amorphous InGaZnO4 (cooled at 3 K/ps), O atom (bonded to 1 Ga and 3 Zn; to 1 Ga and 2 Zn without the defect; 3.75 Å from the defect) at an O vacancy (charge +2; the missing O was bonded to 1 In, 1 Ga and 1 Zn; nearest metals Zn at 2.2 Å, Ga at 2.5 Å, In at 2.7 Å, Ga at 3.2 Å and In at 3.4 Å) by DFT-r2SCAN (remark: such values missed their lab check; a learned potential made the glass) → ¹⁷O quadrupole coupling C_Q (eQV_zz/h) 4.38 MHz, asymmetry parameter η of the electric field gradient tensor 0.52
α-cristobalite SiO2(101) with a surface F concentration of 4.9 × 10¹⁴ atoms/cm², etch step (*O)SiF3 + HCl(g) → *OH + SiClF3(g) (HCl breaking the last Si-O back bond; once the site has reacted with 2 HF), 1.63 nm² cell by r²SCAN+rVV10 (remark: charges from the smooth valence density) → q_Bader(reacting Si) at the TS 3.23 e, q_Bader(reacting O) at the TS -1.57 e, q_Bader(reacting Cl) at the TS -0.75 e, q_Bader(reacting H) at the TS 0.69 e